With GGA-PBEsol, we obtain for the Al_Cu⁰ defect in copper dialuminide (Cmmm) (36-atom supercell, Cu-rich conditions) a defect formation enthalpy ΔHf of 0.26 eV.
With GGA-PBE, we obtain for the (001) surface plane of MnFe6 (C2/m) (11.3 Å slab) (remark: doubtful) a total magnetic moment per atom of 1.33 μ_B/atom.
Calculations on Au5InSn6 (C2/m) with GGA-PBE yield a density of electronic states g(E) within roughly 0.4 eV on either side of the Fermi level of 0.399 states/eV per atom.
Calculations on the Zn_Al defect (next to 8 Al and 4 Ta) in TaNbAl6 (P4/mmm) (4.17% Zn-doped) with GGA-PBEsol yield a density of electronic states g(E) within roughly 0.4 eV on either side of the Fermi level of 0.194 states/eV per atom.
With HSE06@PBE, we obtain for Al8Te2Se3S3 (P3m1) a theoretical Eg of 1.17 eV.
With r²SCAN, we obtain for the Al_Pb defect (6-fold site) in shandite-type Rh3Pb2Se2 (1-in-8 replacement) a substitutional energy of -0.35 eV.
Calculations on the (001) surface plane of monoclinic zirconium(IV) oxide (7.8 Å slab) with SevenNet-l3i5+D3(BJ) (machine-learned potential) yield a specific surface energy of 1.53 J/m². Measurements on ZrO2 (monoclinic, P21/c) find a mean surface energy of 1.9 J/m² (surface enthalpy, derived from calorimetric data).
Calculations on ZrTiNbN3 (Imm2) with BLYP yield a density of electronic states g(E) within roughly 0.4 eV on either side of the Fermi level of 0.413 states/eV per atom.
Calculations on the (010) surface of In3Ga3Sb2As4 (Cm) (12.8 Å film) with PBEsol0 yield an E_vac − E_VBM of 5.27 eV.
With HSE06@PBE, we obtain for the Hf_i⁰ defect in hafnium zirconate (Pc) (supercell of 24 atoms) a theoretical largest energy gap near the Fermi level of 3.299 eV and a theoretical electronic gap between occupied and empty levels of 0.778 eV.
With GGA-PBEsol, we obtain for the (11-20) surface plane of HgZnS2 (P3m1) (5.9 Å slab) an E_vac − E_VBM of 5.99 eV.
Calculations on NiCuIn (P3m1) with PET-OMat-S (machine-learned potential) yield an average volume per atom of 14.4 Å³ per atom.